DFT results

[WC] LiCu3Cl4 (I-42m): calculated band gap = 1.04 eV
[SevenNet-l3i5 (machine-learned potential)] Ta6Nb (C2/m) (remark: without LO-TO splitting): highest Γ-point phonon frequency = 170 1/cm
[HSE06 hybrid DFT] Cd3Hg2STe4 (P1), In substituting for Cd (next to 4 Te), 1 in 9: calculated width of the largest electronic gap close to EF = 0.546 eV, calculated electronic gap between occupied and empty levels = 0.000 eV
[LDA+SOC] InAlSe3 (R3m), two-dimensional crystal, 2L (remark: doubtful): WF = 6.28 eV
[PET-OMat-S (machine-learned potential)] SnGe12Si3 (Pm), In_Ge defect (site 12 of 12), site fraction 1/24: ΔE_sub = 0.86 eV
[revTPSS] Cs2KMoBr3Cl3 (Fmm2): magnetic moment = 0.15 Bohr magnetons per atom
[GGA-PBEsol] Sc6Al2O (Fm-3m): average DOS within approximately ±0.2 eV of the Fermi level = 0.943 states/eV per atom, shear modulus (VRH average) = 53.04 GPa, isotropic Young's modulus in the Voigt–Reuss–Hill (VRH) scheme = 131.5 GPa, elastic stiffness constant C11 = 135.7 GPa, elastic stiffness constant C12 = 58.64 GPa, elastic stiffness constant C44 = 65.72 GPa
[r2SCAN meta-GGA] CsO (Cmce), (110) surface plane, 10.6 Å thick: calculated direct band gap = 1.592 eV
[r2SCAN meta-GGA] Ca3Pt7Cu2 (C2/m), Cu_Ca^{0} defect (16-fold site), 36-atom host supercell, chemical potentials taken from the elemental phases: formation energy = 3.13 eV
[HSE06 hybrid DFT] Nb2MoAl3N6 (P3m1), Nb_Al^{0} defect (site 1 of 3), periodic cell with 48 atoms: average DOS within approximately ±0.4 eV of the Fermi level = 0.264 states/eV per atom
[MACE-MPA-0 (machine-learned potential)] Zr3Fe2Au (P4/mmm) (remark: without LO-TO splitting): highest Γ-point phonon frequency = 203 1/cm
[MGGAC] HfPdGa (P-62c): average DOS within approximately ±0.4 eV of the Fermi level = 0.395 states/eV per atom
[r2SCAN+D3(BJ)] ScSbS3 (P21/m), sheet, 2 layers: conduction band minimum below the vacuum level = 4.76 eV
[GGA-PBEsol] BaTaSe3 (P63/mmc): atomic volume = 25.4 Å³ per atom
[GGA-PBEsol] Sc3Ti5N8 (R-3m), Ti_Sc^{0} defect, 32-atom host supercell, chemical potentials taken from the elemental phases: formation energy = 0.43 eV
[MEAM (force field)] AgCu9 (P4/mmm): shear modulus (VRH average) = 53.37 GPa, isotropic Young's modulus in the Voigt–Reuss–Hill (VRH) scheme = 142.2 GPa, elastic stiffness constant C11 = 218.4 GPa, elastic stiffness constant C12 = 84.28 GPa, elastic stiffness constant C13 = 124.5 GPa, elastic stiffness constant C33 = 169.0 GPa
[LAK] Pb7S3Se4 (C2/m), Se_S^{0} defect (site 2 of 2), 28-atom host supercell, chemical potentials taken from the elemental phases (remark: doubtful: it includes the strain energy of another functional's geometry): formation energy = 0.27 eV
[HSE06 hybrid DFT] BaGeOsO6 (P312): calculated direct band gap = 1.627 eV
[GGA-PBEsol] TiV2Mn (Immm): atomic volume = 12.8 Å³ per atom
[r2SCAN meta-GGA] CaInGe (P63/mmc): average DOS within approximately ±0.4 eV of the Fermi level = 0.186 states/eV per atom
[SG4] Hf3Ti2W3C4 (P3m1), W_Hf^{0} defect (site 2 of 3), periodic cell with 48 atoms (remark: doubtful: the cells may differ in a second way, such as a distortion that only some of them made, so their differences needn't come from the stated change): average DOS within approximately ±0.4 eV of the Fermi level = 0.700 states/eV per atom
[HSE06 hybrid DFT] Ge2Te3 (P-31m): calculated band gap = 0.00 eV
[HSE06 hybrid DFT] CdZn3S2Se2 (Cm), (010) surface plane, 7.9 Å thick: calculated band gap = 2.95 eV
[HSE06 hybrid DFT] Sr3Pb5O8 (Cm): calculated band gap = 2.35 eV
[r2SCAN+SOC] LaMo11Ir4 (P1), middle impurity pair (remark: doubtful: the cells may differ in a second way, such as a distortion that only some of them made, so their differences needn't come from the stated change): average DOS within approximately ±0.4 eV of the Fermi level = 0.941 states/eV per atom
[r2SCAN meta-GGA] Zr2TaC2 (C2/c): average DOS within approximately ±0.4 eV of the Fermi level = 0.367 states/eV per atom
[GGA-PBEsol] La5AuSn2 (Pbam), As_Sn defect, site fraction 1/8: ΔE_sub = -0.88 eV
[HSE06 hybrid DFT] Ti6NiBi2 (P31m): average DOS within approximately ±0.4 eV of the Fermi level = 0.642 states/eV per atom
[r2SCAN meta-GGA] ScIn2S4 (Imma): a-axis lattice constant = 7.645 Å, b = 7.735 Å, cell parameter along the c axis = 11.04 Å
[HSE06 hybrid DFT] Cr4Al (I4/m), (110) surface plane, 13.6 Å thick (remark: doubtful: it includes the strain energy of another functional's geometry): E_surf = 3.68 J/m^2
[r2SCAN+D3(BJ)] Hf3ZrS2Se6 (Pm), two-dimensional crystal, 1-layer slab: formation enthalpy = -1.56 eV/atom
[PET-OMat-S (machine-learned potential)] TiWNi2Si2 (P21/m), Cu_Ni defect (site 2 of 2), site fraction 1/8: ΔE_sub = 0.97 eV